First-principles data

MoWFe2Ga4Ge4 (space group I-42m) by LDA -> density of states N(E) averaged over approximately EF ± 0.4 eV 0.704 states/eV per atom, near-EF spin polarization -22.67 %, maximum local spin moment 1.511 Bohr magnetons
LaNiBN (space group P4/nmm) by WC -> density of states N(E) averaged over approximately EF ± 0.4 eV 0.404 states/eV per atom